Simulation summary

[LAK ΔSCF on r2SCAN geometries] amorphous multicomponent oxide with In, Ga and Zn cations in a mole ratio of 4:2:3, nearest metal to an H on metal at an O vacancy holding one H (charge +1) (remark: not checked against measurements; a learned potential made the glass): site-to-site variation (1σ) in the In 3d core-level shift across the 7 sites where the atom in question is In = 0.35 eV
[r2SCAN ΔSCF] amorphous multicomponent oxide with In, Ga and Zn cations in a mole ratio of 2:1:1, metal with a share of the trapped electrons at an O vacancy holding one H (charge -1; with two electrons trapped on metals) (remark: not checked against measurements; a learned potential made the glass; most sites may ionize in a larger cell; some sites aren't minima in HSE06; some sites include a lasting rearrangement of the glass; most sites are probably less stable than at charge +1): site-to-site variation (1σ) in the In 3d core-level shift across the 17 sites where the atom in question is In = 0.20 eV
[r2SCAN ΔSCF] amorphous multicomponent oxide with In, Ga and Zn cations in a mole ratio of 10:1:1, nearest metal to an H on metal at an O vacancy holding one H (charge +1) (remark: not checked against measurements; a learned potential made the glass): site-to-site variation (1σ) in the In 3d core-level shift across the 11 sites where the atom in question is In = 0.18 eV
[HSE06 ΔSCF on r2SCAN geometries] amorphous multicomponent oxide with In, Ga and Zn cations in a mole ratio of 5:1:3, metal with a share of the trapped electrons at interstitial H (charge -1; with two electrons trapped on metals) (remark: not checked against measurements; a learned potential made the glass; most sites may ionize in a larger cell; some sites aren't minima in HSE06; most sites include a lasting rearrangement of the glass; most sites are probably less stable than at charge +1): site-to-site variation (1σ) in the In 3d core-level shift across the 21 sites where the atom in question is In = 0.26 eV